DFT results

HISS run on PtSbAs (0 0 1) surface (P21/c), 9.4 Å thick layer (remark: doubtful: it includes the strain energy of another functional's geometry) finished: surface energy = 0.96 J/m²
r2SCAN run on Tl2ZnSiTe4 (1 0 0) surface (I-42m), 4.2 Å thick layer finished: ionization potential = 5.41 eV
TASK run on Hf3Te2 (I4/mmm), aluminum substitutional on hafnium (10-fold site), dopant: Al, 16.7% finished: density of states within about 0.4 eV of the Fermi level = 0.442 states/eV per atom
HISS run on In2GeTe (I-42d) finished: mean electron mass = 0.04 electron masses
HSE03 run on PtNi2Si4 (11-20) surface (R-3m), 9.2 Å thick layer (remark: doubtful: it includes the strain energy of another functional's geometry) finished: surface energy = 1.58 J/m²
HSE06 run on Hf2Co2In (1 0 0) surface (P4/mbm), 7.1 Å thick layer finished: computed band gap = 0.00 eV
HSE06 run on Ti2InN MAX phase, hafnium substitutional on indium, dopant: Hf, 12.5% finished: density of states within about 0.4 eV of the Fermi level = 0.441 states/eV per atom
PBEsol run on MgGePAs (I212121) finished: volume = 23.2 Å³ per atom
HSEsol run on BaPdAg2In4 (10-10) surface (R-3m), 6.7 Å thick layer finished: computed band gap = 0.00 eV
HSE06 run on Sc6Al2O (Fm-3m), carbon substitutional on oxygen, 1 in every 4 substituted (remark: doubtful: it includes the strain energy of another functional's geometry) finished: substitution energy = 3.76 eV
optB88-vdW run on WMo2Se2Te4 (P-6m2), vanadium substitutional on tungsten, 1 in every 4 substituted (remark: doubtful: it includes the strain energy of another functional's geometry) finished: substitution energy = -0.60 eV
HSE06 run on Fe2Pd3Ni, (100) film, about 12 Å thick ({112} on the underlying tetragonal axes), with Mn for the outermost Fe finished: density of states within about 0.2 eV of the Fermi level = 0.263 states/eV per atom, spin polarisation near the Fermi level = -30.17 %, largest spin moment on one atom = 4.440 μB